| compound | space group | functional | formation energy from the elements [eV per atom] | lab value |
|---|---|---|---|---|
| LiMn2Pd3 | Pmmm | DFT-r2SCAN | -0.49 | - |
| monoclinic SnTaO4 | No. 15 | r2SCAN+rVV10 | -2.58 | - |
| Cd3CoCr8S16 | P63mc | DFT-r2SCAN | -0.98 | - |
| monoclinic Ba2Sr2BeO5 | No. 12 | DFT-r2SCAN | -2.83 | - |
| Ga2Sn2O3 | P21/m | r2SCAN+rVV10 | -1.33 | - |
| Hg2OS | P1 | r2SCAN+rVV10 | -0.55 | - |
| tetragonal TlRuO4 | No. 131 | DFT-r2SCAN | -0.83 | - |
| monoclinic Y6O8(O2) | No. 14 | DFT-r2SCAN | -3.58 | - |
| orthorhombic NbV2O6 | No. 29 | r2SCAN+U | -2.71 | - |
| Zr2C | P-3m1 | DFT-r2SCAN | -0.70 | - |
| tetragonal NiCuSi2 | No. 137 | DFT-r2SCAN | -0.27 | - |
| Al3CrO6 | R-3 | r2SCAN+U | -3.13 | - |
| cubic MoF3 | No. 221 | r2SCAN+U | -2.77 | - |
| hexagonal Zn2AuInO4 | No. 194 | DFT-r2SCAN | -1.41 | - |
| triclinic Cu2MoTe5 | No. 1 | r2SCAN+rVV10 | -0.09 | - |
| LaAsSe | Pnma | r2SCAN+rVV10 | -1.80 | - |
| orthorhombic TaFeSi | No. 40 | DFT-r2SCAN | -0.51 | - |
| Hf3CdB4 | P3m1 | DFT-r2SCAN | -0.81 | - |
| ε-FeSi-type NiSi | - | DFT-r2SCAN | -0.36 | NiSi (Pnma): formation enthalpy -0.447 eV/atom (298 K) |
| tetragonal MnZnGa | No. 129 | DFT-r2SCAN | -0.05 | - |
| Cu6ThO8 | Fm-3m | DFT-r2SCAN | -1.34 | - |
| Mg3TaO5 | P3 | DFT-r2SCAN | -2.93 | - |
| ZnTi2GeS6 | I41/amd | DFT-r2SCAN | -1.11 | - |
| rhombohedral Bi2Cu2Se5 | No. 166 | r2SCAN+rVV10 | -0.30 | - |
| tetragonal MnTa3Nb8V4S8 | No. 99 | r2SCAN+rVV10 | -0.74 | - |
| triclinic BaV2O2F8 | No. 2 | DFT-HSE06 | -3.15 | - |
| SrLaCuN2 | I4mm | DFT-r2SCAN | -0.95 | - |
| NiAs-type TiAs | - | DFT-r2SCAN | -1.05 | - |
| tetragonal BaCoN | No. 131 | DFT-r2SCAN | -0.46 | - |
| tetragonal WSeF2 | No. 127 | r2SCAN+U+rVV10 | -1.53 | - |
| monoclinic Pr2Co2Al | No. 15 | DFT-r2SCAN | -0.12 | - |
| orthorhombic TiTaO3 | No. 59 | r2SCAN+U | -2.87 | - |